{"compound": "Ti₈V₃CrIr₄", "space_group": "Pm3̄m", "method": "WC", "remark": "doubtful: it includes the strain energy of another functional's geometry", "energy of mixing from Ti2CrIr and Ti2VIr in the Fm-3m structure [meV/atom]": 2.111}